Ru3CoAgAl4 (Fmm2) (+3.6% biaxial strain in the (001) plane) was studied in PBEsol, where its spin polarisation of the electronic states near the Fermi level equals -37.19 %, its largest single-site spin moment (m_max) equals 1.643 Bohr magnetons, its strain energy per atom equals 21.34 meV per atom and its average in-plane stress (σ_xx + σ_yy)/2 (tensile > 0) equals 7.078 GPa.